DFT-HSE06 predicts that a Ni atom occupying a Sc lattice site (Ni_Sc) in ordered Sc0.125Al0.875N [No. 8] (alloy with an ordered atomic arrangement) has a shortest Ni–N separation, defect charge +1 of 1.88 Å, a Ni displacement from the ideal lattice site, charge state +1 of 0.02 Å, a shortest Ni–N separation, defect charge 0 of 1.92 Å, a Ni displacement from the ideal lattice site, charge state 0 of 0.05 Å, a shortest Ni–N separation, defect charge -1 of 2.00 Å and a Ni displacement from the ideal lattice site, charge state -1 of 0.05 Å.